Calculated properties

aqueous [Ga(C10H13N2O8)(H2O)], octahedral, singlet, ligand bound by 2 amine N and 3 carboxyl O, protonated at carboxyl O; ligand, in any protonation state: ethylenediaminetetraacetate by B3LYP-D4/C-PCM with 12 explicit outer waters -> avg. d(Ga–O_carboxyl) 1.976 angstrom, mean Ga–N_amine distance 2.160 angstrom, average Ga–O<sub>w</sub> bond distance 1.948 angstrom, total number of HBs donated to the outer solvating waters 2, number of solute–outer water hydrogen bonds with the solute as acceptor 7